[PET-OMAD-S+D3(BJ) (machine-learned potential)] Ag2Zn2AlGaSe6 in P1, no. 1: lowest optical phonon at the zone centre (negative if imaginary) = 32.82 cm⁻¹
[PBEsol] Ni2ZnSn4 in R-3m, no. 166: lowest optical phonon at the zone centre (negative if imaginary) = 65.93 cm⁻¹